Computed values

harmonic transition-state theory on optB88-vdW//rev-vdW-DF2 run on the reaction TaNI* → TaI* + N* on N-terminated ε-TaN(10-11) (remark: the same calculation in rev-vdW-DF2 missed its lab check on barriers; the saddle has no imaginary mode on a rigid slab) finished: log10 of the forward rate constant in s⁻¹ (200 °C) = -1.1, log10 of the forward rate constant in s⁻¹ (300 °C) = 1.3, log10 of the forward rate constant in s⁻¹ (400 °C) = 3.1, log10 of the backward rate constant in s⁻¹ (300 °C, per site at unit coverages) = 8.9
harmonic transition-state theory on RPBE//rev-vdW-DF2 run on AlH(N(CH3)3)* → Al(N(CH3)3)* + H* on the Al/Ni-terminated NiAl(110) surface finished: log10 of the forward rate constant in s⁻¹ (200 °C) = 10.3, log10 of the forward rate constant in s⁻¹ (300 °C) = 10.8, log10 of the forward rate constant in s⁻¹ (400 °C) = 11.2, log10 of the backward rate constant in s⁻¹ (300 °C, per site at unit coverages) = 10.9
harmonic transition-state theory on r²SCAN+rVV10//rev-vdW-DF2 run on the reaction cyclo[CCCH2CH2CCCH2CH2]* → cyclo[CCCH2CH2CCCH2CH]* + H* on Ir(211) (remark: the same calculation in rev-vdW-DF2 missed its lab check on barriers) finished: log10 of the forward rate constant in s⁻¹ (200 °C) = 8.2, log10 of the forward rate constant in s⁻¹ (300 °C) = 9.1, log10 of the forward rate constant in s⁻¹ (400 °C) = 9.7, log10 of the backward rate constant in s⁻¹ (300 °C, per site at unit coverages) = 3.2
harmonic transition-state theory on RPBE//rev-vdW-DF2 run on CH3CO(a) → CH3(a) + CO(a) on the molybdenum (321) surface finished: log10 of the forward rate constant in s⁻¹ (200 °C) = 2.0, log10 of the forward rate constant in s⁻¹ (300 °C) = 4.0, log10 of the forward rate constant in s⁻¹ (400 °C) = 5.5, log10 of the backward rate constant in s⁻¹ (300 °C, per site at unit coverages) = -0.9